Computed values

tetragonal TiPt9Ga2 (P4/mmm)
functional: r2SCAN meta-GGA
E_f: -0.6 eV per atom